Calculations on the transition state for diffusion of C into the Si-terminated TaSi2(10-12) surface (1.0 C atoms/nm², between its most stable site on the surface and that up to 2.15 Å deep) with rev-vdW-DF2 yield a C height above the topmost atoms of the clean surface of -0.06 angstrom, a shortest C–Si distance of 1.76 angstrom, a shortest C–Ta distance of 2.20 angstrom and a Bader charge of the carbon atom of -1.98 e. With rev-vdW-DF2, we obtain for the TS geometry for migration of atomic carbon into the Mo3Si(110) surface terminated by Si (between the most favorable on-surface site and the most favorable site in the first 2.15 Å below the surface, 1.5 C atoms/nm²) a C height above the topmost atoms of the clean surface of -0.04 angstrom, a shortest C–Si distance of 1.81 angstrom, a shortest C–Mo distance of 1.96 angstrom and a Bader charge of the carbon atom of -1.51 e. Calculations on C in place of one Al atom 2.3 Å below the Al-terminated θ-CuAl2(001) surface (C relaxes off the site) with rev-vdW-DF2 (remark: a whole plane shifted sideways, so it may depend on the slab's size; metastable, as a structure with a displaced host atom lies lower) yield a C height above the topmost atoms of the clean surface of -0.67 angstrom, a shift of C from its lattice site of 1.91 angstrom, a shortest C–Al distance of 1.97 angstrom, a shortest C–Cu distance of 2.09 angstrom, a Bader charge of the carbon atom of -2.49 e and a largest host-lattice atomic displacement u_max of 1.10 angstrom. With rev-vdW-DF2, we obtain for the transition-state structure for C diffusing into NiAl(110) (Al/Ni termination) (between the most favorable on-surface site and the most favorable site in the first 2.15 Å below the surface, 1.4 C atoms/nm²) a C height above the topmost atoms of the clean surface of -0.46 angstrom, a shortest C–Ni distance of 1.86 angstrom, a shortest C–Al distance of 1.95 angstrom and a Bader charge of the carbon atom of -1.71 e. With rev-vdW-DF2, we obtain for C-doped Rh(110) (one substitutional C in the topmost layer) (C displaced from the lattice site after relaxation) a C height above the topmost atoms of the clean surface of -1.03 angstrom, a shift of C from its lattice site of 1.67 angstrom, a shortest C–Rh distance of 1.93 angstrom, a Bader charge of the carbon atom of -0.46 e and a largest host-lattice atomic displacement u_max of 0.21 angstrom.